Calculated properties

compound & space group & case & method & remark & result \\
\hline
amorphous In-Zn mixed oxide with a molar In-to-Zn ratio of 1:5 & - & O atom (neighbours Zn at 1.94 Å (which has 3 O), Zn at 2.00 Å (4 O), Zn at 2.00 Å (4 O), Zn at 2.09 Å (4 O); 2.35 Å from the defect) at an O vacancy (charge +2; the missing O was bonded to 4 Zn; nearest metals Zn at 2.0 Å, Zn at 2.4 Å, Zn at 2.4 Å, Zn at 2.5 Å and Zn at 3.2 Å) & LAK on r2SCAN geometries & such values missed their lab check; a learned potential made the glass; includes a lasting rearrangement of the glass & NQCC C_Q for ¹⁷O 2.50 MHz; electric-field-gradient (EFG) asymmetry η 0.66 \\
zincblende boron monophosphide & - & point defect Mo_B, q = +1, 2 unpaired spins, without phonon-carrier scattering & PBEsol (partly with r2SCAN force constants) + T-matrix and Boltzmann transport & the same calculation in r2SCAN missed its lab check on dopants that give free carriers; leaves out scattering by the defect's spin or reorientation; from a small supercell, whose images affect the defect strongly & defect density required to reduce the lattice thermal conductivity by 10% at 300 K 1.3e+18 cm^-3; defect density required to reduce the lattice thermal conductivity by 50% at 300 K 2.2e+19 cm^-3 \\
bare W(110) versus amorphous TiO2 with 4.1 OH per nm² & - & initial uptake of tetrakis(dimethylamido)hafnium after the inhibitor acetic acid (100 Pa; a full layer wherever it stays), precursor at 10 Pa & transition-state theory on r2SCAN+rVV10 (no better than guessing on published processes) & this method missed its lab check on sticking probabilities; first steps on ideal surfaces, not a film's selectivity; one patch of a glass that a learned potential made; the limits are for a further step that takes 1 s or no time; this approach missed its lab check on selectivity; uptake on TiO2 is rough; uptake on W(110) is rough & lower limit of log10 of the uptake-rate ratio W(110)/TiO2 at 150 °C -27.3; lower limit of log10 of the uptake-rate ratio W(110)/TiO2 at 250 °C -22.4; lower limit of log10 of the uptake-rate ratio W(110)/TiO2 at 350 °C -19.1; upper bound for the uptake rate on W(110) relative to that on TiO2, as log10, at 150 °C -19.1; upper bound for the uptake rate on W(110) relative to that on TiO2, as log10, at 250 °C -13.3; upper bound for the uptake rate on W(110) relative to that on TiO2, as log10, at 350 °C -9.3 \\
missing O atom near the interface of an Al2SiO5 film on GaN(0001) & - & 0.8 Å into the amorphous Al2SiO5 from interface 1, the Ga face, (0001), of GaN against Al2SiO5, total charge +1, reaction: H in the O vacancy → the vacancy + H on a nearby anion & DFT-HSE06 & one path at one site in one model; the products have a lower arrangement; not checked against measurements & reverse barrier 1.20 eV; energy of reaction (final minus initial state) 1.40 eV \\
rocksalt-structured MgO & - & (001) epi layer, fully strained to VN, sp. gr. I4/mmm & r2SCAN+rVV10 & not checked against measurements & O-projected weight of the valence band edge 0.99; proportion of the conduction band edge derived from oxygen states 0.51; proportion of the conduction band edge derived from magnesium states 0.49 \\
free-standing (001) slab of polar orthorhombic (Pca21) HfO2 with 6 cation layers & - & polar axis c, 1×2 cell, with 2 × (OH⁻ added on the positive face and H⁺ added on the negative face), doped with 1 Al for Hf and 1 interstitial H per 52 Å² cell, dopants in the middle layers & r2SCAN+rVV10 & not checked against measurements; sensitive to the arrangement of H; its sign can depend on which middle layer the dopants took & change in vacuum-level offset upon doping (positive-polarization face minus negative-polarization face) 0.08 eV \\
gas-phase reaction Fe(dmap)2 → Fe(dmap) + dmap & - & dmap: 1-dimethylamino-2-propoxo & a collision-limit estimate on PBE0-D3(BJ) & not checked against measurements; the functionals disagree widely; a ground state's spin is unsure & log₁₀ of the upper-bound high-pressure-limit rate coefficient in s⁻¹ at 200 °C -26.7; log₁₀ of the upper-bound high-pressure-limit rate coefficient in s⁻¹ at 300 °C -18.3; log₁₀ of the upper-bound high-pressure-limit rate coefficient in s⁻¹ at 400 °C -12.4 \\
Cl2 adsorbed on amorphous Si3N4 (NH2: 4.3 nm⁻², NH: 4.3 nm⁻²) & - & non-dissociative adsorption, θ = 0.86 nm⁻² & r2SCAN+rVV10 & one small patch, and a learned potential made the glass; the surface is metastable, as it has a lower form & shortest adsorbate–surface Cl–N distance 2.10 Å; shortest hydrogen bond donated by surface N-H groups, H···Cl distance 2.34 Å; largest Δd(Cl-Cl) on adsorption 0.277 Å \\
AlF2I* → AlF2* + I* on the Al-terminated Al3Ta(110) surface & - & - & harmonic transition-state theory on r2SCAN+rVV10//rev-vdW-DF2 & the same calculation in rev-vdW-DF2 missed its lab check on barriers & decadic logarithm of the forward rate coefficient in s⁻¹ at 200 °C 6.0; decadic logarithm of the forward rate coefficient in s⁻¹ at 300 °C 7.3; decadic logarithm of the forward rate coefficient in s⁻¹ at 400 °C 8.1; log10 of the reverse rate coefficient in s⁻¹ per surface site at 300 °C, for unit coverages of the reacting species 11.9; reactive sticking coefficient at 300 °C (log10) 0.0 \\
gaseous Ti(OMe)4 & - & name: tetramethoxotitanium & binary-encounter-Bethe (BEB) theory on Hartree-Fock orbitals with an ωB97M-V threshold & not checked against measurements; Hartree-Fock's electronic state may differ from DFT's & electron-impact ionization rate constant (Maxwellian EEDF, T_e = 2 eV) 3.2e-16 m³/s; electron-impact ionization rate constant (Maxwellian EEDF, T_e = 3 eV) 2.8e-15 m³/s; electron-impact ionization rate constant (Maxwellian EEDF, T_e = 5 eV) 2e-14 m³/s; electron-impact ionization rate constant (Maxwellian EEDF, T_e = 10 eV) 1.2e-13 m³/s \\
gaseous SiPh(OMe)3 & - & name: trimethoxy(phenyl)silane & B2GP-PLYP-D3(BJ)//ωB97X-D3(BJ) & not checked against measurements & vertical ionization potential 9.16 eV; adiabatic IE 8.74 eV \\
Gd-substituted wurtzite AlN (33.3% cation-site substitution) & - & (0001) film, -1% biaxial strain, one Al32Gd16N48 SQS & r2SCAN+rVV10 & - & cell volume per cation 25.18 Å³; c-to-a ratio 1.595; average internal structural parameter u 0.3848; average biaxial film stress σ_f (compressive negative) -2.6 GPa \\
pristine TiN(100) & - & reaction [C5H7O2]* + Ru(PhEt)(Et-chd) → [C5H7O2]Ru(PhEt)* + Et-chd (Ru(PhEt)(Et-chd) = (1-ethyl-1,4-cyclohexadiene)(ethylbenzene)ruthenium) at a full inhibitor layer of acetylacetone (enol) (bound by Hacac → C5H7O2* + ½ H2; 3.4 per nm²), less one molecule per cell,, 1.78 nm² supercell & optB88-vdW//r2SCAN+rVV10 & not checked against measurements; a higher saddle may lie on the way; from a constrained structure, not a true saddle & saddle-point energy relative to the isolated reactants 1.35 eV \\
isolated system of one neutral scandium atom and one neutral palladium atom & - & lowest state found, head-on (180° c.m. scattering), c.m. energies & scalar-relativistic CCSD(T) & not checked against measurements & turning-point distance for a collision energy of 1000 eV 0.592 Å; turning-point distance for a collision energy of 3000 eV 0.4054 Å \\
β-ZrF4(100) with one added ZrF4 unit & - & reaction Zr(acac)* + F* + Sn(acac)2(g) → Zr(acac)2* + SnF(acac)(g) at the added Zr atom (originally bonded to 6 F), 1.54 nm² cell & RPBE//r2SCAN+rVV10 & not checked against measurements & reaction energy of the ligand's uptake -0.47 eV \\
polar orthorhombic (Pca21) HfO2 with Sr on 6.25% of the cation sites and compensating vacancies on 3.12% of the O sites, with the dopants filling adjacent cation planes in turn, normal to the polar phase's b axis & - & free of stress, Hf30Sr2O62 per cell, coherent 180° polarization switching through the tetragonal (t) phase & r2SCAN+rVV10 & not checked against measurements; the tetragonal structure is no minimum here, so the path may pass by others & activation barrier for ferroelectric switching 100.2 meV per formula unit; ΔE(reversed − initial), same dopant site occupancy 47.3 meV per formula unit; spontaneous polarisation along c, taken as half the switched charge 43.6 μC/cm2 \\
single Nb atom on freestanding 1H-WS2 monolayer with an S divacancy formed by removing the top and bottom S atoms of one column & - & - & rev-vdW-DF2 on r2SCAN+rVV10 geometries & the same calculation in r2SCAN+rVV10 missed its lab check & binding energy at the global-minimum site with respect to the free atom, positive if bound 5.30 eV; saddle-point energy for passing through, measured from the free-atom limit -1.15 eV; most favourable site energy, adatom on the perfect sheet taken as zero -2.88 eV; energy at the through-sheet saddle point with respect to an adatom on the defect-free sheet 1.27 eV \\
scandium trialuminide (Al3Sc) & Pm-3m & freestanding 1.02-nm-thick (100)-oriented thin film, 5 atomic layers, Al-terminated on both sides, ordered O adlayer of 6 atoms/nm² on the top surface, T = 300 K, transport along [011] & RPBE on rescaled r2SCAN geometries & not checked against measurements & G_ball/W (ΔE_F = -0.2 eV) 4.16 G₀/nm; G_ball/W (ΔE_F = -0.1 eV) 4.88 G₀/nm; G_ball/W (ΔE_F = +0.1 eV) 6.02 G₀/nm; G_ball/W (ΔE_F = +0.2 eV) 5.80 G₀/nm \\
gaseous GeF4(OMe2) & - & name: (dimethyl ether)tetrafluorogermanium & ωB97X-D3(BJ) & - & ZPE correction 2.537 eV \\
polar orthorhombic (Pca21) Hf0.5Zr0.5O2 with Dy on 12.5% of the cation sites and compensating vacancies on 3.12% of the O sites & - & stress-free, one quasi-random Hf14Zr14Dy4O62 cell, single domain, axis 1 the long one and 3 along the polarization as counted from fluorite & DFT-PBEsol & not checked against measurements; functionals disagree widely & piezoelectric charge constant d33 -1.3 pm/V; d33,f of a substrate-clamped film along the c axis -1.58 pm/V \\
aqueous oxidation of the Si-Si bond of SiH2-SiH2 in the ring SiH2(SiH2)3 (a cluster model of amorphous silicon) by peracetic acid & - & 3 additional explicit water molecules, 1 M etchant, stepwise oxidation & PBE0-D3(BJ)/SMD//B3LYP-D4 & this method missed its lab check & G(reactant complex) − G(separated reactants) at 25 °C 28.6 kJ/mol; ΔG of the pre-cleavage intermediate measured from the separated reactants at 25 °C 74.8 kJ/mol; free energy of the second transition state (formation of the Si-O bond, cleavage of the Si-Si and O-O bonds and 2 hydrogen transfers) with respect to the isolated reactants at 25 °C 80.6 kJ/mol; relative free energy of the product complex (PC) at 25 °C, with the sum of the isolated reactants set to zero -483.8 kJ/mol \\
exchange reaction In(CH3)3(g) + SiH2Cl2(g) → InH(CH3)2(g) + SiHCl2CH3(g) & - & - & transition-state theory with Eckart tunneling on r2SCAN-D4//ωB97X-D3(BJ) & not checked against measurements & log10 of the bimolecular rate constant in cm³/(molecule·s) at 100 °C (high-pressure limit) -25.5; log10 of the bimolecular rate constant in cm³/(molecule·s) at 200 °C (high-pressure limit) -23.4; log10 of the bimolecular rate constant in cm³/(molecule·s) at 300 °C (high-pressure limit) -22.1; log10 of the bimolecular rate constant in cm³/(molecule·s) at 400 °C (high-pressure limit) -21.1 \\
unsupported 6-cation-layer HfO2 (100) slab cleaved from the antipolar Pbca phase & - & 2 adsorbed NH3 per face per 26 Å² surface unit cell, indices based on a 10.0 × 5.2 × 5.0 Å unit cell & r2SCAN+rVV10 & not checked against measurements & mean interplanar spacing of cation planes 1 and 2 over both film surfaces, indexed from each surface inwards 2.285 Å; mean interplanar spacing of cation planes 2 and 3 over both film surfaces, indexed from each surface inwards 2.688 Å; mean interplanar spacing of cation planes 3 and 4 over both film surfaces, indexed from each surface inwards 2.298 Å \\
w-AlN:(Si,C) with Si substituting 8.33% of cations and C substituting 8.33% of anions & - & fully relaxed, single Al44Si4C4N44 SQS & DFT-PBEsol & the same calculation in r2SCAN+rVV10 missed its lab check & in-plane optical dielectric constant (perpendicular to c) 4.75; out-of-plane optical dielectric constant (parallel to c) 5.00 \\